DFT results

* H-covered Ge(001)-2×1, neutral Se atom on Ge's site, 1.28 nm² cell: r²SCAN+rVV10 mean Se–host bond distance with Se in the 2nd atomic layer 2.61 Å, mean Se–host bond length in the third atomic layer (between the dimer rows) 2.63 Å, mean nearest-neighbour Se–host distance in the fourth atomic layer, between dimer rows 2.63 Å, mean Se–host bond length in the fourth atomic layer (under a dimer row) 2.58 Å, mean Se-host bond distance (Se in the 6th atomic layer) 2.61 Å, mean nearest-neighbour Se–host distance in the ninth atomic layer 2.61 Å